Calculated properties

We ran r2SCAN on boron at an interstitial site in Al₈SbAs₇ (No. 216) (atomically ordered alloy) and found that its Bader charge on B for defect charge state q = +1 is -2.71 e, its Bader charge on B for defect charge state q = 0 is -1.20 e and its Bader charge on B for defect charge state q = -1 is -1.63 e.